Simulation summary

## AsP3 in R3, neutral P vacancy, 36-atom cell, As-rich
PET-OMat-S (machine-learned potential) results
formation energy: 1.71 eV

## monoclinic Y2CuAl3 in #8, (010) face, 11.1-Å-thick slab
r²SCAN+SOC results
work function: 3.84 eV

## HfTi2Sb in Cmcm
HSE06 results
density of states within about 0.2 eV of the Fermi level: 0.576 states/eV per atom

## Y2ScZr3N6 in C2/m, neutral N vacancy (site 2 of 2), 36-atom cell, from the pure elements
PET-OMAD-S (machine-learned potential) results
formation energy: 4.01 eV

## orthorhombic HfGeSiN4 in #24, neutral Ge-site vacancy, 28-atom simulation cell
PBEsol+SOC results
remark: doubtful: the cell, or its vacuum, may be too small for this result
net spin moment of the cell: 1.996 μB
largest spin moment on one atom: 0.431 μB
largest orbital moment on one atom, in size: 0.002 μB

## Mg12InSn3 in P4/mmm, neutral Mg vacancy (site 5 of 5), 32-atom cell
rMS-RPBEl results
remark: doubtful
density of states within about 0.4 eV of the Fermi level: 0.362 states/eV per atom

## monoclinic Na2ZnSnSSe3 in #8
r²SCAN0 results
calculated band gap: 2.31 eV

## tetragonal Ni6SnSe2 in #107, (100) face, 5.5-Å-thick slab
r²SCAN+rVV10 results
calculated band gap: 0.00 eV

## orthorhombic SnGeTe3 in #46, (010) face, 12.6-Å-thick slab
HSE06 results
calculated band gap: 0.00 eV

## Sr2Pt4Ga3Sn in P-4m2, neutral Pt vacancy (site 1 of 3), 30-atom cell
r2SCAN results
density of states within about 0.4 eV of the Fermi level: 0.417 states/eV per atom

## Mg2Sc3GaO8 in Cm, neutral Ga-on-Sc antisite (site 1 of 3), 28-atom cell, from the pure elements
SG4 results
remark: doubtful: it includes the strain energy of another functional's geometry
formation energy: 4.93 eV

## monoclinic Ti2V3Si4 in #14, (010) face, 9.6-Å-thick slab
PBEsol results
work function: 3.86 eV

## BaTiF6 in R-3m, (11-20) surface, 3.7 Å film
r2SCAN results
surface energy: 0.32 J/m2

## rhombohedral LaY3O6 in #146, Sr on the La site, 1 of 4 replaced
HSE06 results
remark: doubtful: it includes the strain energy of another functional's geometry
substitution energy: 4.83 eV

## chalcostibite CuSbS2 in #62, C on the S site (3-fold site), 6.25% C substitution
r2SCAN results
calculated gap between filled and empty levels: 0.000 eV

## tetragonal Mg2ScZn in #139, La on the Sc site, 1 of 10 replaced
HSE06 results
density of states within about 0.4 eV of the Fermi level: 0.416 states/eV per atom